We ran r2SCAN+rVV10, against HSE06's band edges on a Sn dopant on a Te site in ordered Mg₀.₅Zn₀.₅Te (space group P4̄m2) and found that its depth of the donor charge transition level from the CBM is 1.88 eV, its acceptor ionization energy ΔEA from the valence band edge is 1.32 eV and its min(ET − EV, EC − ET) for the deepest defect level is 1.23 eV.
When Hg1 Tl2 (space group I4/mmm) is calculated with r2SCAN+rVV10, the crystal elongation from the Wulff construction is 1, the flatness of the crystal's equilibrium form is 1.009, the Wulff-shape surface energy Σγ_hkl A_hkl/ΣA_hkl is 0.48 J/m2, the E_f of a 5 nm nanoparticle is 0.101 eV atom⁻¹ and the equilibrium morphology sphericity is 0.97.
When tohdite (Al₅O₇(OH)) is calculated with hybrid DFT (HSE06), the theoretical minimum direct band gap is 6.99 eV, the theoretical density is 3.72 g/cc and the energy relative to competing phases is 8 meV/atom. As measured, it has a density of 3720 kg/m³ (tohdite, 298 K).
We ran hybrid DFT (HSE06) on Cu2 Hf1 Se3 (space group C2/m) and found that its theoretical minimum direct band gap is 1.45 eV and its theoretical electronic band gap Eg with SOC included is 1.14 eV.